Calculated properties

According to DFT-r2SCAN, orthorhombic CsN in Immm, #71 has a formation energy of -0.11 eV atom⁻¹.